Computed values

rhombohedral Nb₆Sr₇O₂₁(011̄2) slab [R3̄, rhombohedral], top layer O (out of 3 O), then Nb and 2 O; r²SCAN; workfunction: 2.48 eV
cubic Sn₇Ir₃(1 1 0) slab [Im3̄m, cubic], top layer half a layer of Sn, then Sn and Ir; r²SCAN; workfunction: 4.57 eV
tetragonal ZnAg₄Sc₅(1 0 0) slab [P4/mmm, tetragonal], top layer 5 Sc, then Ag₄Zn; r²SCAN; workfunction: 3.36 eV
half-Heusler NiMgSb(1 0 0) slab, top layer MgSb, then Ni; r²SCAN; workfunction: 3.96 eV
cubic InCu₄Ca(1 1 1) slab [F4̄3m, cubic], top layer Ca, then Cu; r²SCAN; workfunction: 2.77 eV
monoclinic europium aluminium borate (EuAl₃(BO₃)₄) [C2, monoclinic], (0 0 1) slab, top layer O, then O and B; r²SCAN; workfunction: 6.61 eV
PbTi₂C MAX phase(101̄1) slab, top layer Ti, then C; r²SCAN; workfunction: 3.31 eV
CaCu5-type YFe5 [P6/mmm], (10-10) surface, ending in YFe over Fe; r²SCAN; workfunction: 3.17 eV
Ti2FeNiSb2 [R3m], (10-11) surface, ending in Ni over Sb; r²SCAN; workfunction: 4.12 eV
YbMg2Bi2 [P-3m1], (11-21) surface, ending in Mg over Bi; r²SCAN+rVV10; workfunction: 4.13 eV
Mg3RuPd2Sn3 [P-62m], (11-20) surface, ending in half a plane of Sn over 2 Mg; r²SCAN; workfunction: 3.71 eV
tetragonal Pd₄Nb₅P₄(1 0 0) slab [I4/m, tetragonal], top layer P, then Nb and NbPd; r²SCAN; workfunction: 4.34 eV
orthorhombic Cu₄Y₃Ge₄(0 0 1) slab [Immm, orthorhombic], top layer half a layer of Y, then 2 Cu; r²SCAN; workfunction: 3.29 eV
alpha-ThSi2-type lanthanum disilicide(1 0 1) slab [I4₁/amd, tetragonal], top layer La, then Si; r²SCAN; workfunction: 2.30 eV
orthorhombic RhLa₂N₃(1 0 1) slab [Immm, orthorhombic], top layer La, then N; r²SCAN; workfunction: 2.10 eV
triclinic Zr₇S₁₂(0 0 1) slab [P1̄, triclinic], top layer Zr, then 6 S and 6 Zr; r²SCAN; workfunction: 3.19 eV
γ-molybdenum monocarbide(101̄1) slab, top layer C, then Mo; r²SCAN; workfunction: 4.38 eV; vs observed: MoC (phase not stated): work function = 3.8 eV
CeAu4Cd2 [I4/mmm], (101) surface, ending in half a plane of Ce over Cd; r²SCAN; workfunction: 3.35 eV
tetragonal Sc₃Si(1 1 0) slab [P4₂/n, tetragonal], top layer Sc, then Sc and Si; r²SCAN; workfunction: 3.08 eV
tetragonal InAgBaGe₂(1 0 1) slab [I4̄m2, tetragonal], top layer half a layer of Ba, then Ag; r²SCAN; workfunction: 2.23 eV
hexagonal FeZr₅Sb₃(101̄1) slab [P6₃/mcm, hexagonal], top layer Sb, then Zr; r²SCAN; workfunction: 3.82 eV
orthorhombic Sn₂Pr(0 0 1) slab [Cmmm, orthorhombic], top layer half a layer of Sn, then Pr₂Sn; r²SCAN; workfunction: 3.97 eV
Cr3PtN [P-4m2], (101) surface, ending in CrPtN over 2 Cr; r²SCAN; workfunction: 4.50 eV
tetragonal Pd₃Co(1 0 0) slab [P4/mmm, tetragonal], top layer CoPd, then 2 Pd; r²SCAN; workfunction: 4.46 eV